DFT results

Compound	Space group	System	Theory	Remark	Result	observed
YBiNi2O6	R3	at 600 K	r²SCAN+U	-	phonon frequency at which cumulative κ_lat reaches 50% of the total 56 cm⁻¹; phonon frequency at which cumulative κ_lat reaches 90% of the total 114 cm⁻¹	-
hexagonal yttrium silver gold sulfide Y2AgAuS4	P-6m2, No. 187	-	r²SCAN+rVV10	has imaginary modes	most negative phonon frequency -14 cm⁻¹; maximum phonon frequency 409 cm⁻¹	-
monoclinic Cs2Ba3Cu2Sb2S10	C2/m, No. 12	-	r²SCAN+rVV10	-	root-mean-square displacement of Cs along one axis at 0 K 0.046 Å; root-mean-square displacement of Ba along one axis at 0 K 0.044 Å; root-mean-square displacement of Cu along one axis at 0 K 0.055 Å; root-mean-square displacement of Sb along one axis at 0 K 0.041 Å; root-mean-square displacement of S along one axis at 0 K 0.059 Å	-
La2Si3O9	P63/m	-	DFT-r2SCAN	-	root-mean-square displacement of La along one axis at 298 K 0.089 Å; root-mean-square displacement of Si along one axis at 298 K 0.077 Å; root-mean-square displacement of O along one axis at 298 K 0.104 Å	-
orthorhombic calcium iron gallium oxide Ca2FeGaO5	Pnma, No. 62	-	r²SCAN+U	-	root-mean-square displacement of Ca along one axis at 0 K 0.049 Å; root-mean-square displacement of Fe along one axis at 0 K 0.040 Å; root-mean-square displacement of Ga along one axis at 0 K 0.037 Å; root-mean-square displacement of O along one axis at 0 K 0.058 Å	-
NiCoP2O7	C2	-	DFT-HSE06	-	electronic part of the relative permittivity (εel) 3.08; index of refraction 1.76; birefringence 0.023; sub-gap reflectivity R 0.075; αel 11.5 Å³ per formula unit	-
BaPr2Ti3O10	Cmcm	-	DFT-r2SCAN	-	mean atomic volume 13.2 A^3/atom	-
monoclinic calcium magnesium selenide Ca5MgSe6	C2/m, No. 12	T = 600 K	r²SCAN+rVV10	-	κph 3.2 W/(m·K); kL (no isotope scattering) 3.2 W/(m·K); κL at 100 nm grain size 2.4 W/(m·K); phononic thermal diffusivity 1.9 mm²/s; isochoric heat capacity per unit volume 1.64 MJ/(m³ K); Cv-weighted anharmonic phonon linewidth as % of frequency 5.1	-
hexagonal scandium gallium oxide ScGaO3	P63cm, No. 185	-	DFT-r2SCAN	-	E_form -2.97 eV per atom	-
orthorhombic samarium tin sulfide Sm2SnS5	Pbam, No. 55	-	DFT-r2SCAN	-	vibrational frequency with the highest IR intensity 207 cm⁻¹; intensity of the strongest infrared line 1195 km/mol; total infrared absorption intensity 4290 km/mol; maximum polar-mode LO frequency ωLO 343 cm⁻¹	-
monoclinic PdSO3	P21/m, No. 11	free carriers (electrons)	r²SCAN + SOC	The undoped crystal's own electrons and holes change the coefficient by 10 μV/K or more up to 10¹⁸ per cm³ at 900 K, and the second set's often at heavier doping and lower temperature too. Those values hang on the gap, and on giving electrons and holes the same relaxation time. r2SCAN usually makes a gap too narrow. HSE06 gives these bands a gap of 2.38 eV	Seebeck coefficient (1e+18 cm⁻³ doping, 300 K) -532 μV/K; Seebeck coefficient (1e+19 cm⁻³ doping, 300 K) -335 μV/K; Seebeck coefficient (1e+20 cm⁻³ doping, 300 K) -146 μV/K; Seebeck coefficient (1e+21 cm⁻³ doping, 300 K) -34 μV/K	-
Ga4SbAs3	P-43m	-	r²SCAN+rVV10 and r²SCAN	-	longitudinal piezoelectric e constant maximised over direction 0.28 C m⁻²; maximum longitudinal piezoelectric strain coefficient 2.6 pC/N; max. shear d coefficient 4.4 pC/N; magnitude of the hydrostatic piezoelectric coefficient dh 0.0 pC/N; maximum longitudinal piezoelectric voltage coefficient 19.4 mV m/N; maximum k_t² 0.4 %	-
tetragonal RbAl(NH2)4	P4/n, No. 85	free carriers (electrons)	r²SCAN + SOC	-	peak thermoelectric power factor per relaxation time at 300 K 2.7 ×10¹⁰ W/(m K² s); peak thermoelectric power factor per relaxation time at 600 K 7.5 ×10¹⁰ W/(m K² s); peak thermoelectric power factor per relaxation time at 900 K 14 ×10¹⁰ W/(m K² s)	-
trigonal SrCu2GeS4	P3221, No. 154	-	DFT-r2SCAN	-	root-mean-square displacement of Sr along one axis at 298 K 0.109 Å; root-mean-square displacement of Cu along one axis at 298 K 0.121 Å; root-mean-square displacement of Ge along one axis at 298 K 0.084 Å; root-mean-square displacement of S along one axis at 298 K 0.097 Å	-
ZrTiAs	I4/mmm	-	DFT-r2SCAN	-	zero-point lattice expansion ΔV/V 0.38 % of volume; average atomic volume at 300 K 17.84 A^3/atom; density ρ at T = 300 K 6.64 g/cm3; static-lattice bulk modulus 144 GPa; bulk modulus at 0 K 142 GPa; bulk modulus at 300 K 139 GPa	-
hexagonal LiBrO4·3H2O	P63mc, No. 186	-	r²SCAN+rVV10 and r²SCAN	-	largest thickness-shear coupling k² 0.3 %; largest effective transverse piezoelectric coefficient of a clamped film 0.05 C m⁻²; max. energy harvesting FoM 0.06 GPa	-
TbH2Br	R-3m	holes	DFT-HSE06	-	Seebeck coefficient (1e+18 cm⁻³ doping, 300 K) 419 μV/K; Seebeck coefficient (1e+19 cm⁻³ doping, 300 K) 222 μV/K; Seebeck coefficient (1e+20 cm⁻³ doping, 300 K) 52 μV/K	-
rhombohedral strontium iridium oxide Sr4IrO6	R-3c, No. 167	-	PBEsol+U	-	static dielectric constant ε0 16.9	-
defect chalcopyrite HgGa2Se4	-	holes	HSE06 + SOC	-	maximum S²σ/τ at 300 K for abs(S) ≥ 100 μV/K 7.2 ×10¹⁰ W/(m K² s)	-
Ca3AlAs3	Pnma	electrons	r²SCAN + SOC	-	peak thermoelectric power factor per relaxation time at 300 K 4.7 ×10¹⁰ W/(m K² s); peak thermoelectric power factor per relaxation time at 600 K 13 ×10¹⁰ W/(m K² s); peak thermoelectric power factor per relaxation time at 900 K 21 ×10¹⁰ W/(m K² s)	-
rhombohedral potassium zinc arsenide K4ZnAs2	R-3m, No. 166	-	r²SCAN+rVV10 and r²SCAN	-	vibrational frequency with the highest IR intensity 333 cm⁻¹; intensity of the strongest infrared line 226 km/mol; total infrared absorption intensity 731 km/mol; maximum polar-mode LO frequency ωLO 346 cm⁻¹	-
NbS3-I	P-1	-	r²SCAN+rVV10	-	specific heat at constant volume at 298 K 0.452 J/g·K	-
triclinic ordered Ag2Te0.75Se0.25	P1, No. 1	holes	HSE06 + SOC	-	Seebeck coefficient (1e+18 cm⁻³ doping, 600 K) 528 μV/K; Seebeck coefficient (1e+19 cm⁻³ doping, 600 K) 425 μV/K; Seebeck coefficient (1e+20 cm⁻³ doping, 600 K) 231 μV/K; Seebeck coefficient (1e+21 cm⁻³ doping, 600 K) 65 μV/K	-
tetragonal strontium gold indium germanide SrAuIn2Ge	I4mm, No. 107	-	PBEsol + SOC	-	phonon cutoff energy 26 meV	-
RbLaSe2	R-3m	-	r²SCAN+rVV10	-	phonon free energy at 50 K 19 meV per atom; phonon free energy at 100 K 12 meV per atom; phonon free energy at 200 K -16 meV per atom; phonon free energy at 298 K -56 meV per atom; phonon free energy at 600 K -223 meV per atom; phonon free energy at 1000 K -504 meV per atom	-
tetragonal Sc2P3N7	P-421m, No. 113	holes	HSE06 + SOC	-	Seebeck coefficient (1e+18 cm⁻³ doping, 900 K) 796 μV/K; Seebeck coefficient (1e+19 cm⁻³ doping, 900 K) 598 μV/K; Seebeck coefficient (1e+20 cm⁻³ doping, 900 K) 400 μV/K; Seebeck coefficient (1e+21 cm⁻³ doping, 900 K) 209 μV/K	-
orthorhombic Co3(BO3)2	Pnnm, No. 58	-	r²SCAN+U and HSE06	-	vibrational frequency with the highest IR intensity 1243 cm⁻¹; intensity of the strongest infrared line 2867 km/mol; total infrared absorption intensity 7974 km/mol; maximum polar-mode LO frequency ωLO 1396 cm⁻¹	-
InF	P4/nmm	holes	HSE06 + SOC	-	Seebeck coefficient (1e+18 cm⁻³ doping, 600 K) -16 μV/K; Seebeck coefficient (1e+19 cm⁻³ doping, 600 K) -16 μV/K; Seebeck coefficient (1e+20 cm⁻³ doping, 600 K) -15 μV/K; Seebeck coefficient (1e+21 cm⁻³ doping, 600 K) -1 μV/K	-
orthorhombic CuIrSiS4	Imma, No. 74	-	r²SCAN + SOC	The undoped crystal's own electrons and holes change the coefficient by 10 μV/K or more up to 10¹⁸ per cm³ at 900 K, and the second set's often at heavier doping and lower temperature too. Those values hang on the gap, and on giving electrons and holes the same relaxation time. r2SCAN usually makes a gap too narrow. HSE06 gives these bands a gap of 2.05 eV	intrinsic electron or hole concentration at 900 K 4e+16 cm⁻³	-
B20 NiSi	P213, No. 198	-	DFT-r2SCAN	-	intrinsic resistivity at 300 K 36.0 uOhm cm	NiSi (Pnma): resistivity = 10.5 μΩ cm (298 K)
Zr5TaSi4	P4/m	-	DFT-r2SCAN	-	percent expansion of the a axis for 1% volume expansion 0.28; percent change in lattice parameter c per 1% change in volume 0.43	-
BrCl	Cmcm	electrons	HSE06 + SOC	-	Seebeck coefficient (1e+18 cm⁻³ doping, 600 K) -802 μV/K; Seebeck coefficient (1e+19 cm⁻³ doping, 600 K) -603 μV/K; Seebeck coefficient (1e+20 cm⁻³ doping, 600 K) -406 μV/K; Seebeck coefficient (1e+21 cm⁻³ doping, 600 K) -220 μV/K	-